DFT results

We ran r2SCAN+rVV10 on Sb2SiS6 in P-4 and found that its layer exfoliation energy is 14.6 meV/Å².

When orthorhombic HoOBr in No. 59 is calculated with r2SCAN+rVV10 (remark: 4f levels left out), the layer exfoliation energy is 12.8 meV/Å², the isolated-layer ionization energy IE (work function if metallic) is 7.85 eV, the calculated ΔE (lowest direct gap − fundamental gap, free-standing 1L) is 0.24 eV, the calculated ΔEg (free-standing 1L − bulk) is 0.10 eV and the ΔE_vac across an isolated layer is 0.00 eV.

We ran r2SCAN+rVV10 on monoclinic niobium selenide Nb2Se5 in No. 12 and found that its layer exfoliation energy is 23.4 meV/Å².

When 2H-NbSe2 in No. 194 is calculated with r2SCAN+rVV10, the layer exfoliation energy is 22.6 meV/Å².

When monoclinic SbAsS3 in No. 14 is calculated with r2SCAN+rVV10, the layer exfoliation energy is 18.7 meV/Å², the isolated-layer ionization energy IE (work function if metallic) is 5.93 eV, the 2D magnetization M2D of a freestanding layer is 0 μB per nm², the calculated ΔE (lowest direct gap − fundamental gap, free-standing 1L) is 0.14 eV and the calculated ΔEg (free-standing 1L − bulk) is 0.47 eV.

When Ni16O15(OH)2 in P-3m1 is calculated with r2SCAN+U+rVV10, the layer exfoliation energy is 46.0 meV/Å².

When rhombohedral Sb2Se3 in No. 166 is calculated with r2SCAN+rVV10, the layer exfoliation energy is 19.7 meV/Å².

We ran r2SCAN+rVV10 on Sb2Se2S in R-3m and found that its layer exfoliation energy is 19.5 meV/Å², its isolated-layer ionization energy IE (work function if metallic) is 5.58 eV, its 2D magnetization M2D of a freestanding layer is 0 μB per nm², its calculated ΔE (lowest direct gap − fundamental gap, free-standing 1L) is 0.20 eV and its calculated ΔEg (free-standing 1L − bulk) is 0.67 eV.